noncrystalline SiO2 surface with 4.1 OH per 100 Å², etch step (*O)Si(OH)3 + H2O(g) → *OH + Si(OH)4(g) (H2O breaking the last Si-O back bond; once the site has reacted with 2 H2O), Si site with initial Si-O bond lengths of 1.61, 1.61, 1.63 and 1.65 Å, cleavage of the 1.63 Å bond, 1.45 nm² surface cell by RPBE//r2SCAN+rVV10 (remark: not checked against measurements; one patch of a glass that a learned potential made; one site of one small amorphous model; the surface is metastable, as it has a lower form) → ΔE_ads prior to reaction (< 0 when bound) -0.40 eV, relative energy of the separated products (separated reactants = 0) 0.15 eV, net energy change from separated reactants to separated products at the best site located -0.08 eV, energy of the adsorbed products relative to the separated reactants -0.21 eV